Calculated properties

With r2SCAN meta-GGA, we obtain for Cd₂MgSSe₂ [Imm2, #44] a calculated widest gap near the Fermi level of 1.766 eV and a calculated gap between filled and empty levels of 1.766 eV. Calculations on a neutral Ge vacancy in TaGe2 [P3112] (27-atom cell) with SOGGA yield a density of states within about 0.4 eV of the Fermi level of 0.333 states/eV per atom. With SevenNet-l3i5 (machine-learned potential), we obtain for a neutral Cu-on-Al antisite in Sc4Ag2CuAl [R-3m] (32-atom cell, from the pure elements) a defect formation energy of 0.51 eV. Calculations on a neutral sulfur monovacancy (VS) in YLaS₂ [R-3m, #166] (28-atom supercell) with DFT (PBEsol) yield a density of states within about 0.4 eV of the Fermi level of 0.504 states/eV per atom. With MVS, we obtain for the (110) surface plane of Ir₈Mg [I4/mmm, #139] (thickness t = 11.5 Å) a density of states within about 0.2 eV of the Fermi level of 0.996 states/eV per atom. Calculations on tetragonal scheelite BiVO4 [I41/a] with r²SCAN0 yield a calculated widest gap near the Fermi level of 4.363 eV and a calculated gap between filled and empty levels of 4.363 eV. With r2SCAN meta-GGA, we obtain for neutral interstitial magnesium (Mgᵢ) in In₃RhMg₂ [Pmma, #51] (24-atom supercell) a largest shift of a host atom of 0.648 Å. Calculations on Ag substituting for Au in V5Au [Cmmm] (1 in 4) with TM yield a density of states within about 0.4 eV of the Fermi level of 1.024 states/eV per atom.